Sb$_2$Se$_2$Te (R3m), isolated sheet, 3L; LDA (remark: doubtful); ionisation energy: 4.7 eV
MgZnSSe (R3m), (11-20) surface plane, film thickness 6.0 Å; GGA-PBEsol; ionisation energy: 5.9 eV
PdAu (R-3m), Pt on the Au site, biaxially strained by +0.8% in the (0001) plane ({111} in cubic notation), substituted fraction 1/16; PET-MAD-S 1.6 (machine-learned potential); substitutional energy: 0.2 eV
rutile-type palladium difluoride, (001) surface plane, film thickness 5.2 Å; SevenNet-l3i5 (machine-learned potential); surface energy σ: 0.5 J/m^2